Within optB86b-vdW, InGa2BSb3P (space group Cm) (on the lattice of InGa2BAs3P) is found to have an average DOS within approximately ±0.2 eV of the Fermi level of 0.120 states/eV per atom.
Within DFT-r2SCAN, HfPt₃Zr₄N₂ (space group Fmmm) is found to have an average DOS within approximately ±0.2 eV of the Fermi level of 0.779 states/eV per atom.
Sc2SiGe (space group Amm2) was studied in DFT-r2SCAN, where its average DOS within approximately ±0.2 eV of the Fermi level equals 0.467 states/eV per atom and its Fermi velocity averaged over the Fermi surface equals 4.739 10⁵ m/s.
ZrTiTe4 (space group P2/m) (-3% uniaxial strain along [001]) was studied in r2SCAN+D3(BJ) (remark: doubtful), where its average DOS within approximately ±0.2 eV of the Fermi level equals 0.305 states/eV per atom.
Within DFT-PBEsol, Cu (copper) is found to have an average DOS within approximately ±0.2 eV of the Fermi level of 0.299 states/eV per atom, a Fermi velocity averaged over the Fermi surface of 10.86 10⁵ m/s, a Drude plasma energy ħω_p averaged over directions of 9.084 eV and a ρ × λ (directional average) of 6.513 10⁻¹⁶ Ω m². In experiments on it, the plasma energy is 9.04 eV (unscreened Drude value).
WRh₃ (space group Pm3̄m) was studied in SCAN, where its average DOS within approximately ±0.2 eV of the Fermi level equals 0.619 states/eV per atom and its Fermi velocity averaged over the Fermi surface equals 4.352 10⁵ m/s.
Within DFT-HSE06, NiAg2Cu3 (space group P2/m) is found to have an average DOS within approximately ±0.2 eV of the Fermi level of 0.271 states/eV per atom.
Within DFT (LDA), Zr₆Ga₂P (space group P6̄2m) is found to have an average DOS within approximately ±0.2 eV of the Fermi level of 0.962 states/eV per atom.